{"compound": "L12 Fe3Ge", "system": "(311) slab, d_slab = 5.4 Å", "method": "DFT-HSE06", "remark": "doubtful: it includes the strain energy of another functional's geometry", "surface energy [J/m²]": 1.90}
{"compound": "ordered Sn0.4Ge0.2Si0.4", "space_group": "Imm2, no. 44", "system": "In_Si (site 4 of 4), 25% In-doped", "method": "DFT-r2SCAN", "density of states within about 0.4 eV of the Fermi level [states/eV per atom]": 0.169}